Formula; Symmetry; System; Theory; Result
baddeleyite-type HfO2; -; Ru dopant on a Hf site (RuHf), charge +2, spin 1, about C1 symmetry, nucleus: O with 1 Ru at 1.85 Å and 2 Hf at 2.25 to 2.26 Å, 1.85 Å from the atom with the most spin; DD-PBE0 on HSE06 geometries; "a_iso(¹⁷O) -9.81 MHz; ¹⁷O anisotropic hfi parameter (A∥ − a)/2 -11.7 MHz; quadrupolar coupling constant χ of oxygen-17 -5.67 MHz; Voronoi spin population of the atom 0.192 electrons"
quartz (SiO2); P3221; defect pair of a C dopant on an O site and a P dopant on a Si site (CO–PSi), charge +1, spin 1, about C1 symmetry, nucleus: O with 1 P at 1.53 Å and 1 Si at 1.66 Å, 2.64 Å from the atom with the most spin; HSE06; "a_iso(¹⁷O) -8.37 MHz; ¹⁷O anisotropic hfi parameter (A∥ − a)/2 -2.53 MHz; quadrupolar coupling constant χ of oxygen-17 -7.07 MHz; asymmetry parameter η 0.19; Voronoi spin population of the atom 0.036 electrons; integrated s spin density inside the atomic PAW sphere 0.002 electrons"